Simulation summary

crystal, symmetry, case, method, result
rhombohedral MgAg4As2, No. 166, -, PET-OMat-S (machine-learned potential), lowest Γ-point phonon frequency excluding acoustic modes (imaginary reported as negative) 48.03 1/cm
orthorhombic CdHg2Zn2S5, No. 20, -, DFT-HSE06, calculated lowest direct bandgap 1.501 eV
monoclinic Rh3Co4Ni, No. 6, -, DFT-PBEsol, E_form 0.1 eV atom⁻¹
cubic nickel disilicide, No. 225, +0.75% (001) biaxial strain, DFT-PBEsol, lowest Γ-point phonon frequency excluding acoustic modes (imaginary reported as negative) 305.6 1/cm
cubic BaSrBiSbO6, No. 216, -, PET-MAD-S 1.6 (machine-learned potential), volume 15 Å³/atom
trigonal SrInAlF6, No. 149, in the CaInAlF6 lattice, DD-r2SCANH, calculated lowest direct bandgap 6.793 eV
trigonal Hg3Mg3SSe5, No. 156, -, DFT-PBEsol, bulk modulus B 50 GPa
monoclinic PbMgSeTe, No. 10, -, DFT-r2SCAN, volume 28 Å³/atom